DFT results

rev-vdW-DF2//r²SCAN+rVV10 run on wurtzite-phase ZnO(0001) hydroxylated to a coverage of 5.6 bridge-bonded OH per nm², reaction C6H6N* + H* → aniline at a full inhibitor layer of aniline (bound by aniline + OH* → C6H6N* + H2O; 4.9 per nm²), cell footprint 1.44 nm² (remark: r2SCAN+rVV10 missed its lab check on layers' densities and losses; the initial surface has a lower form; the polar slab has an unscreened field) finished: activation barrier = 1.63 eV, E_rxn, adsorbed final state = 0.87 eV, ΔE_r (gaseous product desorbed) = 1.54 eV
ωB97M-V//r²SCAN+rVV10 run on a-HfO2 (6.7 OH/nm²), reaction C3H4F3S* → C3H3F3 + S* + H* at a full inhibitor layer of CF3C2H4SH (bound by CF3C2H4SH + OH* → C3H4SF3* + H2O; 3.3 per nm²), cell footprint 1.19 nm² (remark: r2SCAN+rVV10 missed its lab check on layers' densities and losses; one patch of a glass that a learned potential made) finished: activation barrier = 2.19 eV, E_rxn, adsorbed final state = 1.35 eV, ΔE_r (gaseous product desorbed) = 2.05 eV, by-product desorption energy = 0.70 eV
rev-vdW-DF2//r²SCAN+rVV10 run on H-capped silicon (100)-(2×1) surface, one H on each atom of the dimers, reaction Si-H* + MoO2(acac)2 → Si-MoO2(acac)* + Hacac (MoO2(acac)2 = bis(acetylacetonato)dioxomolybdenum), cell footprint 2.36 nm² (remark: r2SCAN+rVV10 missed its lab check on barriers) finished: activation energy E_a referenced to the adsorbed state = 2.06 eV, transition-state level, with the zero of energy at the separated reactants = 1.30 eV
rev-vdW-DF2//r²SCAN+rVV10 run on bare Mo(110), reaction MoCp2H2 → MoH(C5H5)2* + H* (MoCp2H2 = bis(cyclopentadienyl)dihydridomolybdenum) at a full inhibitor layer of acetic acid (bound by AcOH → C2H3O* + O* + ½ H2; 3.9 per nm²), 1.54 nm² cell (remark: not checked against measurements; a higher saddle may lie on the way; a spectator ligand has slipped on or left its metal) finished: activation energy E_a referenced to the adsorbed state = 0.88 eV
HSE06-D3(BJ)//r²SCAN+rVV10 run on dehydrated surface of amorphous SiO2 bearing strained, exposed Si centers and 1.4 free OH groups per square nanometer, reaction Mo(PhEt)2 → Mo(PhEt)* + PhEt (with further changes of bonds; Mo(PhEt)2 = bis(ethylbenzene)molybdenum), cell footprint 1.45 nm² (remark: r2SCAN+rVV10 missed its lab check on barriers; a lower path may exist; a spin crossing wasn't calculated; one patch of a glass that a learned potential made; other bonds change too; the path was followed in a higher electronic state; the saddle may be that of another motion; the slab has a lower form) finished: activation energy E_a referenced to the adsorbed state = 1.31 eV, transition-state level, with the zero of energy at the separated reactants = 0.18 eV
rev-vdW-DF2//r²SCAN+rVV10 run on (0001)-oriented 4H-SiC whose topmost Si atoms each carry one chemisorbed H, reaction Ru(tmm)(CO)3 → Ru(tmm)(CO)2* + CO (Ru(tmm)(CO)3 = tricarbonyl(trimethylenemethane)ruthenium), cell footprint 0.98 nm² (remark: r2SCAN+rVV10 missed its lab check on barriers; on the hexagonally stacked one of this polytype's two terraces) finished: activation energy E_a referenced to the adsorbed state = 1.90 eV, transition-state level, with the zero of energy at the separated reactants = 1.59 eV
HSE06-D3(BJ)//r²SCAN+rVV10 run on native cobalt oxide, modelled as wurtzite CoO(0001) with 5.7 bridging OH/nm², reaction O-H* + HfCp2Me2 → O-Hf(C5H5)2Me* + CH4 (HfCp2Me2 = bis(cyclopentadienyl)dimethylhafnium), cell footprint 1.40 nm² (remark: r2SCAN+rVV10 missed its lab check on barriers; an approximate top, which may be no true saddle; the saddle covers only part of the step) finished: activation energy E_a referenced to the adsorbed state = 0.51 eV, transition-state level, with the zero of energy at the separated reactants = -0.36 eV
optB88-vdW//r²SCAN+rVV10 run on pristine TiN(100), reaction C3H7Cl2Si* + H2 → C3H8Cl2Si + H* at a full inhibitor layer of trichloro(propyl)silane (bound by Si(nPr)Cl3 → SiC3H7Cl2* + Cl*; 1.7 per nm²), cell footprint 1.78 nm² (remark: r2SCAN+rVV10 missed its lab check on layers' densities and losses) finished: activation energy E_a referenced to the adsorbed state = 1.37 eV, transition-state level, with the zero of energy at the separated reactants = 1.08 eV, reaction energy from the separated reactants to the adsorbed products = 0.58 eV, ΔE_r for non-interacting reactants going to non-interacting products = 2.15 eV, by-product desorption energy = 1.57 eV
r²SCAN+rVV10 run on hydrogen-passivated Si0.5Ge0.5(100)-(2×1) surface with a single H on every dimer atom, reaction Ge-H* + MoOCl4 → Ge-Cl* + MoHOCl3, cell footprint 1.22 nm² (remark: this method missed its lab check on barriers; an electron probably moves on adsorption; one random arrangement of the alloy) finished: activation energy E_a referenced to the adsorbed state = 0.88 eV
ωB97M-V//r²SCAN+rVV10 run on a-Al2O3 (7.2 OH/nm²), reaction O-H* + SiPh(OMe)3 → O-SiPh(OMe)2* + MeOH (SiPh(OMe)3 = trimethoxy(phenyl)silane), cell footprint 2.22 nm² (remark: r2SCAN+rVV10 missed its lab check on barriers; a higher saddle may lie on the way; an unconfirmed saddle; one patch of a glass that a learned potential made; the saddle may be that of another motion; the slab has a lower form) finished: activation energy E_a referenced to the adsorbed state = 1.19 eV, transition-state level, with the zero of energy at the separated reactants = -0.60 eV
r²SCAN+rVV10 run on amorphous Si3N4 slab terminated by F (4.3 per nm²) and NH (4.3 per nm²), reaction N-H* + Hf(NEtMe)4 → N-Hf(NEtMe)3* + HNEtMe (Hf(NEtMe)4 = tetrakis(ethylmethylamido)hafnium), cell footprint 1.16 nm² (remark: this method missed its lab check on barriers; crowded by its periodic images; its edge-sharing tetrahedra may be unusually reactive; one patch of a glass that a learned potential made; the slab has a lower form) finished: activation energy E_a referenced to the adsorbed state = 0.68 eV, transition-state level, with the zero of energy at the separated reactants = -0.63 eV
optB88-vdW//r²SCAN+rVV10 run on bare cubic TaN(100), distorted, reaction MoO2Br2 → MoO2Br* + Br*, 1.54 nm² cell (remark: r2SCAN+rVV10 missed its lab check on barriers; a structure isn't fully relaxed; its electronic state is in doubt; other bonds change too; the ideal slab's distortion is peculiar to this cell) finished: activation energy E_a referenced to the adsorbed state = 0.38 eV, transition-state level, with the zero of energy at the separated reactants = -5.59 eV
rev-vdW-DF2//r²SCAN+rVV10 run on Cu2O(100) with 5.6 bridging OH per nm² (a model of copper's native oxide), carrying the product of O-H* + MoO2(acac)2 → O-MoO2(acac)* + Hacac, reaction MoO2(acac)* + H2 → MoHO(OH)(acac)*, cell footprint 1.43 nm² (remark: not checked against measurements; the precursor's own reaction is doubtful) finished: activation energy E_a referenced to the adsorbed state = 1.29 eV, transition-state level, with the zero of energy at the separated reactants = 1.19 eV, reaction energy from the separated reactants to the adsorbed products = 0.31 eV
HSE06-D3(BJ)//r²SCAN+rVV10 run on amorphous TiO2 surface with 4.1 OH groups per nm² after bis(tert-butylimido)bis(dimethylamido)molybdenum reacts with O-H* to form O-Mo(NtBu)2(NMe2)* and release dimethylamine, reaction Mo(NtBu)2(NMe2)* + H2 → MoH(NtBu)2* + HNMe2 (with further changes of bonds), cell footprint 1.46 nm² (remark: not checked against measurements; one patch of a glass that a learned potential made; other bonds change too; the precursor's own reaction is doubtful) finished: activation energy E_a referenced to the adsorbed state = 0.31 eV, transition-state level, with the zero of energy at the separated reactants = 0.15 eV, reaction energy from the separated reactants to the adsorbed products = -1.07 eV, ΔE_r for non-interacting reactants going to non-interacting products = -0.02 eV, by-product desorption energy = 1.06 eV
optB88-vdW//r²SCAN+rVV10 run on bare (111) face of platinum, reaction Ru(cymene)(chd) → C16H21Ru* + H* (by C-H scission; Ru(cymene)(chd) = (1,3-cyclohexadiene)(p-cymene)ruthenium), cell footprint 1.07 nm² (remark: r2SCAN+rVV10 missed its lab check on barriers; a higher saddle may lie on the way; crowded by its periodic images; its electronic state is in doubt; the adsorbed molecule has a nearly broken bond) finished: activation energy E_a referenced to the adsorbed state = 1.08 eV
r²SCAN+rVV10 run on bare (110) face of tungsten, reaction C8H18O3P* + H2O → OctPO3H2 + OH* at a full inhibitor layer of octylphosphonic acid (bound by OctPO3H2 → PC8H18O3* + ½ H2; 5.4 per nm²), cell footprint 1.48 nm² (remark: this method missed its lab check on layers' densities and losses) finished: activation energy E_a referenced to the adsorbed state = 0.64 eV, transition-state level, with the zero of energy at the separated reactants = 0.02 eV, reaction energy from the separated reactants to the adsorbed products = -0.08 eV, ΔE_r for non-interacting reactants going to non-interacting products = 2.32 eV, by-product desorption energy = 2.40 eV
r²SCAN+rVV10 run on model Ru native oxide: disordered RuO2 overlayer on Ru(0001), 3.8 OH per nm², reaction Ru(chd)(CO)3 → C9H7O3Ru* + H* (by C-H scission; Ru(chd)(CO)3 = tricarbonyl(1,3-cyclohexadiene)ruthenium), cell footprint 1.57 nm² (remark: this method missed its lab check on barriers; a lower, reacted state exists; one patch of a glass that a learned potential made) finished: activation energy E_a referenced to the adsorbed state = 1.12 eV
HSE06-D3(BJ)//r²SCAN+rVV10 run on H-capped germanium (100)-(2×1) surface, one H on each atom of the dimers, reaction PCl3 → PCl2* + Cl*, cell footprint 1.28 nm² (remark: r2SCAN+rVV10 missed its lab check on barriers; a structure isn't fully relaxed; an approximate top, which may be no true saddle; other bonds change too; the saddle may be that of another motion) finished: activation energy E_a referenced to the adsorbed state = 1.40 eV, transition-state level, with the zero of energy at the separated reactants = 0.93 eV
HSE06-D3(BJ)//r²SCAN+rVV10 run on AlN(0001), with NH2 on three in four of the top Al atoms and NH3 on the rest, carrying the product of Ru(PhEt)(Et-chd) → Ru(PhEt)* + Et-chd, reaction Ru(PhEt)* + H2 → Ru(H2)* + PhEt (with the co-reactant's H-H bond parted), cell footprint 1.00 nm² (remark: not checked against measurements; a higher saddle may lie on the way; a lower path may exist; includes a rearrangement of the surface; the polar slab has an unscreened field; the precursor's own reaction is doubtful) finished: activation energy E_a referenced to the adsorbed state = 0.84 eV
r²SCAN+rVV10 run on bare (100) face of copper, reaction Ru(EtCp)2 → C14H17Ru* + H* (by C-H scission; Ru(EtCp)2 = bis(ethylcyclopentadienyl)ruthenium), cell footprint 1.01 nm² (remark: this method missed its lab check on barriers; crowded by its periodic images) finished: activation energy E_a referenced to the adsorbed state = 1.08 eV
rev-vdW-DF2//r²SCAN+rVV10 run on bare (111) face of rhodium, reaction Ru(EtCp)2 → Ru(EtCp)* + EtCp* (Ru(EtCp)2 = bis(ethylcyclopentadienyl)ruthenium) at a full inhibitor layer of aniline (bound by aniline → C6H6N* + ½ H2; 3.0 per nm²), cell footprint 0.99 nm² (remark: not checked against measurements; an unconfirmed saddle; crowded by its periodic images; its electronic state is in doubt; r2SCAN+rVV10's magnetism here may be an artefact; the inhibitors move aside, over an unknown barrier) finished: activation energy E_a referenced to the adsorbed state = 4.10 eV
RPBE//r²SCAN+rVV10 run on bare (0001) face of cobalt, reaction Ru(acac)2(CO)2 → Ru(acac)2(CO)* + CO* (Ru(acac)2(CO)2 = bis(acetylacetonato)dicarbonylruthenium), cell footprint 1.47 nm² (remark: r2SCAN+rVV10 missed its lab check on barriers; crowded by its periodic images; the adsorbed molecule has a nearly broken bond) finished: activation energy E_a referenced to the adsorbed state = 0.34 eV
optB88-vdW//r²SCAN+rVV10 run on clean C54-TiSi2(001), reaction Ru(C6H6)(chd) → C12H13Ru* + H* (by C-H scission; Ru(C6H6)(chd) = (benzene)(1,3-cyclohexadiene)ruthenium), cell footprint 1.57 nm² (remark: r2SCAN+rVV10 missed its lab check on barriers; a higher saddle may lie on the way; the adsorbed molecule has a nearly broken bond; the slab has a lower form) finished: activation energy E_a referenced to the adsorbed state = 0.61 eV
rev-vdW-DF2//r²SCAN+rVV10 run on amorphous WO3 with 4.1 OH per nm² (a model of tungsten's native oxide), reaction O-H* + Mo(MeCp)(CO)2(NO) → O-Mo(CO)2(NO)* + MeCpH (Mo(MeCp)(CO)2(NO) = dicarbonyl(methylcyclopentadienyl)(nitrosyl)molybdenum), 1.46 nm² cell (remark: r2SCAN+rVV10 missed its lab check on barriers; a lower path may exist; one patch of a glass that a learned potential made) finished: activation energy E_a referenced to the adsorbed state = 0.86 eV, transition-state level, with the zero of energy at the separated reactants = 0.11 eV